Calculated properties

Q: What does ωB97M-V//ωB97X-D3(BJ) give for gaseous SiMe(OEt)2 (name: diethoxo(methyl)silicon)?
A: The cation relaxation energy (E_relaxed − E_neutral geometry) is -1.55 eV and the change in anion energy upon geometry optimization from the neutral structure is -0.72 eV.

Task: estimate the ωB97M-V//ωB97X-D3(BJ) result for gaseous NbFCl3 (name: trichlorofluoroniobium).
Answer: cation relaxation energy (E_relaxed − E_neutral geometry) -0.37 eV and change in anion energy upon geometry optimization from the neutral structure -0.52 eV

Q: What does ωB97M-V//ωB97X-D3(BJ) give for gaseous SnMe3(OMe) (name: methoxotrimethyltin)?
A: The cation relaxation energy (E_relaxed − E_neutral geometry) is -0.54 eV.

Q: What does ωB97M-V//ωB97X-D3(BJ) give for gaseous LaCl2(SH) (name: dichloro(sulfanyl)lanthanum)?
A: The cation relaxation energy (E_relaxed − E_neutral geometry) is -0.87 eV and the change in anion energy upon geometry optimization from the neutral structure is -0.10 eV.

Task: estimate the ωB97M-V//ωB97X-D3(BJ) result for gaseous IrMeCl (name: chloro(methyl)iridium) (remark: a ground state's spin is unsure; not a one-electron transition, so may not be a spectrum's first strong band).
Answer: cation relaxation energy (E_relaxed − E_neutral geometry) -0.22 eV

Task: estimate the ωB97M-V//ωB97X-D3(BJ) result for gaseous Al(SiMe3)Cl2 (name: dichloro(trimethylsilyl)aluminium).
Answer: cation relaxation energy (E_relaxed − E_neutral geometry) -0.80 eV and change in anion energy upon geometry optimization from the neutral structure -0.82 eV

Task: estimate the ωB97M-V//ωB97X-D3(BJ) result for gaseous SeEtF (name: ethylfluoroselenium).
Answer: cation relaxation energy (E_relaxed − E_neutral geometry) -0.11 eV

Q: What does ωB97M-V//ωB97X-D3(BJ) give for gaseous Zr(NMe2)2(OH) (name: bis(dimethylamido)(hydroxo)zirconium)?
A: The cation relaxation energy (E_relaxed − E_neutral geometry) is -0.17 eV and the change in anion energy upon geometry optimization from the neutral structure is -0.08 eV.